ordered Sc0.125Ga0.875N (space group Cm), P_i defect by the study of a defect (r2SCAN, against HSE06's band edges) -> defect formation energy E_f (EF at midgap, most favorable chemical potentials) 5.18 eV, ΔEf of the interstitial (EF at mid-gap, μ of the pure element) 4.41 eV